formula, space group, case, theory, result
LaIr2GeSi, I4mm, "neutral Ir vacancy, 25-atom cell", HLE17, DOS within ~0.4 eV of EF 0.854 states/eV per atom
Y3Au2Ga, P4/mmm, "Sc substituting for Y (next to 4 Au and 4 Ga), 1 in 12", HSE06 hybrid DFT, DOS within ~0.4 eV of EF 0.455 states/eV per atom
Zr10Ga3Bi3, P-62m, "neutral Bi vacancy, 32-atom cell", vdW-DF, DOS within ~0.4 eV of EF 0.807 states/eV per atom
KFeF3, Pm-3m, "O substituting for F, 16.7% O", DFT (PBEsol), DOS within ~0.4 eV of EF 0.510 states/eV per atom; spin polarization ratio near the Fermi energy -76.97 %; total magnetization of the cell 8.785 Bohr magnetons
Fe2Si, P-62m, "Os substituting for Fe (13-fold site), 1 in 18", r2SCAN+rVV10, DOS within ~0.4 eV of EF 0.462 states/eV per atom; spin polarization ratio near the Fermi energy -58.31 %; total magnetization of the cell 37.96 Bohr magnetons; highest spin moment of any atom 2.629 Bohr magnetons
AsCuGeZr, "P4/nmm, no. 129", -, HSE06 hybrid DFT, DOS within ~0.4 eV of EF 0.138 states/eV per atom
C₃NSc₈, "R3̄m, no. 166", "neutral H interstitial, 48-atom cell", HSE12s, DOS within ~0.4 eV of EF 0.365 states/eV per atom
ordered MnFe₂Mg₀.₅Zn₀.₅N, "I4/mmm, no. 139", -, DFT (PBEsol), DOS within ~0.4 eV of EF 0.890 states/eV per atom; spin polarization ratio near the Fermi energy -16.76 %; Voigt–Reuss–Hill shear modulus 113.2 GPa; Young's modulus E in the Hill approximation 288.1 GPa; highest zone-center phonon frequency of the computed cell 721.6 cm^-1; highest spin moment of any atom 1.318 Bohr magnetons
TaIrCo, P63/mmc, "Nb substituting for Ta, 16.7% Nb", GAM, DOS within ~0.4 eV of EF 0.721 states/eV per atom
VRu2Zn, P4/mmm, -, HSE06 hybrid DFT, DOS within ~0.4 eV of EF 0.497 states/eV per atom; Voigt–Reuss–Hill shear modulus 106.3 GPa; Young's modulus E in the Hill approximation 277.5 GPa; elastic constant C11 416.4 GPa; elastic constant C12 167.1 GPa; elastic constant C13 177.4 GPa
V-Cr compound V₃Cr₅, "Cmmm, no. 65", -, r2SCAN meta-GGA, DOS within ~0.4 eV of EF 0.757 states/eV per atom
calcium rhodium palladium nitride Ca₂RhPdN, "P4/mmm, no. 123", "neutral Pd antisite on the Ca site, 40-atom cell", HISS, DOS within ~0.4 eV of EF 0.312 states/eV per atom
purple plague (AuAl2), Fm-3m, "Mg substituting for Al, 6.25% Mg", r2SCAN meta-GGA, DOS within ~0.4 eV of EF 0.278 states/eV per atom
NbMoAlC, P63mc, "neutral Al vacancy, 32-atom cell", DFT (PBEsol), DOS within ~0.4 eV of EF 0.452 states/eV per atom
uranium nickel phosphide UNi₂P₂, "I4/mmm, no. 139", -, PBEsol+SOC, DOS within ~0.4 eV of EF 1.325 states/eV per atom; highest spin moment of any atom 1.158 Bohr magnetons; largest single-atom μ_orb (magnitude) 1.347 Bohr magnetons
Ca-La-Y compound CaLa₉Y₂, "P4/mmm, no. 123", "neutral native Ca interstitial, 24-atom cell", HSE06 hybrid DFT, DOS within ~0.4 eV of EF 0.952 states/eV per atom